1. TiSi2(111) [Fddd] on a bcc W(100) substrate, coincidence cell 4: r2SCAN+rVV10 work of separation W_sep 4.93 J m⁻², shortest nearest-neighbour distance across the interface 2.33 Å, contact potential difference V_CPD 0.201 eV
2. ε-GaSe(0001) on a hexagonal Si3N4(0001) substrate: r2SCAN+rVV10 work of separation W_sep 0.413 J m⁻², shortest nearest-neighbour distance across the interface 2.73 Å, interface dipole potential -1.43 eV
3. Ba2CaWO6(112) on a CdTe(110) substrate: r2SCAN+rVV10 work of separation W_sep 0.675 J m⁻², shortest nearest-neighbour distance across the interface 2.18 Å, interface dipole potential -0.757 eV
4. trigonal Pr2O3(0001) on a LaNbO4(110) substrate, coincidence cell 2: r2SCAN+rVV10 work of separation W_sep 1.09 J m⁻², shortest nearest-neighbour distance across the interface 2.37 Å, interface dipole potential 0.811 eV
5. Cmc21 SrBi2Ta2O9(100) on R-3 La4Ti3O12(10-14): r2SCAN+rVV10 work of separation W_sep 1.51 J m⁻², shortest nearest-neighbour distance across the interface 2.09 Å, interface dipole potential 1.69 eV
6. BaTe(100) on a BaSe3(100) substrate, coincidence cell 2: r2SCAN+rVV10 work of separation W_sep 0.468 J m⁻², shortest nearest-neighbour distance across the interface 2.60 Å, interface dipole potential -0.959 eV
7. Cu2HgSiSe4(010) on an YF3(101) substrate: r2SCAN+rVV10 work of separation W_sep 0.427 J m⁻², shortest nearest-neighbour distance across the interface 2.24 Å, interface dipole potential -0.100 eV
8. Lu(0001) on a NdPt2(111) substrate: r2SCAN+rVV10 work of separation W_sep 3.30 J m⁻², shortest nearest-neighbour distance across the interface 2.63 Å, contact potential difference V_CPD -0.589 eV
9. MgTe2O5(110) on an InN(11-20) substrate, coincidence cell 2: r2SCAN+rVV10 work of separation W_sep 1.27 J m⁻², shortest nearest-neighbour distance across the interface 2.08 Å, interface dipole potential 1.03 eV
10. P4/nmm LaCuOS(101) on Pnma Ca2Ge(001): r2SCAN+rVV10 work of separation W_sep 1.16 J m⁻², shortest nearest-neighbour distance across the interface 2.23 Å, interface dipole potential 0.720 eV
11. NdTe(100) on an Ir(111) substrate: r2SCAN+rVV10 work of separation W_sep 2.69 J m⁻², shortest nearest-neighbour distance across the interface 2.71 Å, contact potential difference V_CPD -2.68 eV
12. WB(001) on a ScNi2(100) substrate: r2SCAN+rVV10 work of separation W_sep 4.42 J m⁻², shortest nearest-neighbour distance across the interface 2.01 Å, contact potential difference V_CPD 0.355 eV
13. SiC(110) [F-43m] on a TiS3(001) substrate: r2SCAN+rVV10 work of separation W_sep 0.856 J m⁻², shortest nearest-neighbour distance across the interface 1.84 Å, interface dipole potential -0.140 eV
14. Cu6Sn5(110) on a KH(100) substrate: r2SCAN+rVV10 (remark: this method failed a lab check: work of separation) work of separation W_sep 0.759 J m⁻²
15. CaMoO4(001) on an Y2MoO6(010) substrate: r2SCAN+rVV10 work of separation W_sep 1.76 J m⁻², shortest nearest-neighbour distance across the interface 2.31 Å, interface dipole potential -0.185 eV
16. NiSi(001) on a Na3P(0001) substrate: r2SCAN+rVV10 (remark: this method failed a lab check: work of separation) work of separation W_sep 1.04 J m⁻²